Simulation summary

formula	symmetry	case	functional	result
La2HgO2Te2	P42/nmc	-	hybrid DFT (HSE06)	net magnetic moment 0.00 μB per atom
Cs4LaH2S2	P-3m1	-	DFT (r2SCAN)	net magnetic moment 0.00 μB per atom
Sb5O6Cl3	R-3	-	hybrid DFT (HSE06)	volume 52.2 Å³ per atom
ordered AlAs0.25P0.75	No. 186	substitutional silicon on the phosphorus site (Si_P)	the study of a defect (r²SCAN+rVV10, against HSE06's band edges)	defect's formation energy in mid-gap, under the growth that favours it 0.97 eV
ordered W0.5Mo0.5O3	No. 14	-	r²SCAN+U+rVV10	calculated least direct gap 1.97 eV
SmCo2P2	No. 62	(001) surface	RPBE	adsorption energy of H by RPBE -0.76 eV; adsorption energy of N by RPBE -0.34 eV; adsorption energy of H less that of N by RPBE -0.42 eV
OsSi4P4	No. 1	(112) surface	DFT (r2SCAN)	surface energy 1.43 J/m²
Rb2Th4SbO4(AsO4)5	C2	-	DFT (r2SCAN)	calculated band gap 4.16 eV
Rb11Hg(COS)(OCN)11	No. 1	(100) surface	DFT (r2SCAN)	surface energy 0.18 J/m²
Eu2Pt2O7	No. 227	(211) surface	DFT (r2SCAN)	surface energy 1.79 J/m²
Mg3Pt5B	No. 189	-	DFT (r2SCAN)	net magnetic moment 0.00 μB per atom
ThRu2Be2	Fddd	(010) surface	DFT (r2SCAN)	surface energy 1.71 J/m²